{"formula": "bixbyite In2O3", "sg": "Ia-3", "case": "Zn on In's site next to interstitial F, charge -1, spin 1/2, on the In site with 6 O at a mean 2.18 Å, about C1 symmetry, nucleus: In with 6 O at 2.13 to 2.27 Å, 2.27 Å from the atom with the most spin", "xc": "DD-PBE0 on HSE06 geometries", "NQCC of ¹¹⁵In [MHz]": 94.0, "local spin population from Voronoi analysis [electrons]": -0.004}